Q: What does r2SCAN+U give for NpAgTl2Cl8 (space group P2/m, No. 10)?
A: The energy above the convex hull is 81 meV/atom and the calculated density is 4.55 g/cm^3.

Task: estimate the r2SCAN result for Pd3MgCa2Sb4 (space group P-4m2, No. 115).
Answer: Re εr at 633 nm wavelength 4.3 and imaginary part of the dielectric constant at a wavelength of 633 nm 7.6

Q: What does r2SCAN give for GaZnAg (space group I4mm, No. 107)?
A: The DOS at EF is 0.22 per eV per atom.

Task: estimate the r2SCAN + SOC result for ZnH2C4O4 (space group C2/c, No. 15).
Answer: spin splitting ΔEVB 0.00 meV, linear-in-k valence-band spin-splitting parameter 0.00 eV Å, spin splitting of the conduction band 0.00 meV and spin-splitting coefficient αCB 0.00 eV Å

Q: What does r2SCAN+rVV10 give for Cs3PaSe4 (space group Cmmm)?
A: The ΔHf is -1.55 eV/atom.

Task: estimate the r2SCAN result for VW4Mo (space group C2/m).
Answer: magnitude of the Mo quadrupole coupling constant 0.332 MHz and highest Mo NQR frequency 0.099 MHz

Q: What does r2SCAN give for inverse spinel SnZn2O4 (space group Imma, No. 74)?
A: The K/μ is 2.51, the compressional wave velocity is 6.24 km/s, the transverse acoustic velocity is 3.19 km/s, the vm is 3.57 km/s, the characteristic Debye temperature Θ is 470 K and the theoretical minimum κL is 1.4 W/(m K).

Q: What does r2SCAN give for PdMn2Te4 (space group C2/m, No. 12)?
A: The DOS at EF is 0.42 per eV per atom.

Task: estimate the r2SCAN result for AuPtPd2Ba8 (space group P2/m, No. 10).
Answer: incompressibility 20 GPa

Q: What does r2SCAN give for Cu10MgO26P6 (space group P-1, No. 2)?
A: The volume per atom is 11.5 Å^3/atom.

Task: estimate the r2SCAN result for SnMoTi2 (space group P4/mmm, No. 123).
Answer: Im ε_inter at ħω = 0.5 eV 44, Im ε_inter at ħω = 0.75 eV 32, Im ε_inter at ħω = 1 eV 33, Im ε_inter at ħω = 1.25 eV 35, Im ε_inter at ħω = 1.5 eV 27 and Im ε_inter at ħω = 2 eV 27

Q: What does r2SCAN+U give for CsCaUI6 (space group P-31c)?
A: The Vzz at the Cs nucleus is -2.22 ×10²¹ V/m², the asymmetry parameter η of the Cs EFG tensor is 0.00, the magnitude of the Cs quadrupole coupling constant is 0.184 MHz, the highest Cs NQR frequency is 0.039 MHz, the Vzz at the Ca nucleus is -0.177 ×10²¹ V/m² and the asymmetry parameter η of the Ca EFG tensor is 0.00.

Task: estimate the r2SCAN result for Ga3CuY (space group I4mm, No. 107).
Answer: average Bader volume of Y 16.3 Å^3, average Bader volume of Cu 16.6 Å^3 and average Bader volume of Ga 18.3 Å^3

Task: estimate the r2SCAN result for PdCaSi (space group P213, No. 198).
Answer: volume-specific absorption cross-section σ_abs/V of a small sphere in H₂O (400–700 nm) 19 μm²/μm³ and volume-specific absorption cross-section σ_abs/V of a small sphere in H₂O (700–1350 nm) 6.0 μm²/μm³

Task: estimate the r2SCAN result for AlCo4Mn3 (space group I4/mmm, No. 139).
Answer: Mn 3d orbital occupancy per atom 5.8, mean energy of the filled manganese 3d states measured from the Fermi level -2.15 eV, Co 3d orbital occupancy per atom 7.9, mean energy of the filled cobalt 3d states measured from the Fermi level -1.78 eV, Al 3p orbital occupancy per atom 2.7 and mean energy of the filled aluminum 3p states measured from the Fermi level -3.50 eV

Q: What does r2SCAN give for SbP2O7 (space group P21, No. 4)?
A: The O 2p orbital occupancy per atom is 4.8 and the normalized first moment of the occupied O 2p projected density of states about the VBM is -5.16 eV.